{"compound": "ordered Sn0.5Ge0.5SSe", "space_group": "#6", "method": "PBE+D3(BJ)", "arithmetic mean of the Voigt and Reuss shear moduli [GPa]": 21.93, "Young's modulus (Voigt–Reuss–Hill average) [GPa]": 54.99, "Poisson's ratio (Hill)": 0.254}
{"compound": "ordered HgTe0.25S0.25Se0.5", "space_group": "#6", "method": "MACE-MPA-0 (machine-learned potential)", "arithmetic mean of the Voigt and Reuss shear moduli [GPa]": 12.74, "Young's modulus (Voigt–Reuss–Hill average) [GPa]": 34.49, "Poisson's ratio (Hill)": 0.353, "longitudinal sound speed in the polycrystalline material [km/s]": 2.763, "transverse wave speed cT in a polycrystalline solid [km/s]": 1.316, "ΘD (elastic) [K]": 139.4}
{"compound": "ordered Hg0.25Zn0.75S0.75Se0.25", "space_group": "#156", "method": "Stillinger-Weber (force field)", "arithmetic mean of the Voigt and Reuss shear moduli [GPa]": 29.53, "Young's modulus (Voigt–Reuss–Hill average) [GPa]": 79.06, "elastic stiffness constant C11 [GPa]": 120.8, "elastic stiffness constant C12 [GPa]": 61.17, "elastic stiffness constant C13 [GPa]": 59.36, "elastic stiffness constant C33 [GPa]": 134.4}
{"compound": "calcium cadmium zinc oxide CaCd2ZnO4", "space_group": "#8", "method": "MACE-MPA-0 (machine-learned potential)", "arithmetic mean of the Voigt and Reuss shear moduli [GPa]": 20.06, "Young's modulus (Voigt–Reuss–Hill average) [GPa]": 55.91, "ω_max(Γ) of the simulation cell [cm-1]": 468.4, "E_rel (reference: Pm ordering, 46% unlike pairs) [meV/atom]": -5.500}
{"compound": "ZrMoCSi", "space_group": "R3m", "method": "PET-OMat-S (machine-learned potential)", "arithmetic mean of the Voigt and Reuss shear moduli [GPa]": 29.71, "Young's modulus (Voigt–Reuss–Hill average) [GPa]": 84.05, "elastic stiffness constant C11 [GPa]": 225.4, "elastic stiffness constant C12 [GPa]": 124.0, "elastic stiffness constant C13 [GPa]": 135.8, "elastic stiffness constant C33 [GPa]": 234.9}
{"compound": "Ga4PN3", "space_group": "#215", "method": "LDA", "arithmetic mean of the Voigt and Reuss shear moduli [GPa]": 85.08, "Young's modulus (Voigt–Reuss–Hill average) [GPa]": 216.2, "elastic stiffness constant C11 [GPa]": 230.5, "elastic stiffness constant C12 [GPa]": 120.5, "elastic stiffness constant C44 [GPa]": 114.0, "Poisson's ratio (Hill)": 0.271}
{"compound": "lanthanum iron aluminum oxide La2FeAlO6", "space_group": "#148", "method": "PET-OMat-S (machine-learned potential)", "arithmetic mean of the Voigt and Reuss shear moduli [GPa]": 89.42, "Young's modulus (Voigt–Reuss–Hill average) [GPa]": 181.8, "elastic stiffness constant C11 [GPa]": 178.9, "elastic stiffness constant C12 [GPa]": 4.43, "elastic stiffness constant C13 [GPa]": -4.20, "elastic stiffness constant C33 [GPa]": 215.4}
{"compound": "Ag3In4", "space_group": "I4/mmm", "method": "MACE-MPA-0 (machine-learned potential)", "arithmetic mean of the Voigt and Reuss shear moduli [GPa]": 5.77, "Young's modulus (Voigt–Reuss–Hill average) [GPa]": 16.53, "elastic stiffness constant C11 [GPa]": 44.02, "elastic stiffness constant C12 [GPa]": 39.36, "elastic stiffness constant C13 [GPa]": 40.31, "elastic stiffness constant C33 [GPa]": 46.65}